Calculated properties

formula  space group  case  theory  result
cubic La4N3  Pm-3m, #221  -  LAK  formation energy -1.3 eV/atom
tetragonal Mo2ZrN  P4/nmm, #129  using the ZrNb2N cell parameters  GGA-PBEsol  DOS within ~0.2 eV of E_F 0.632 states/eV per atom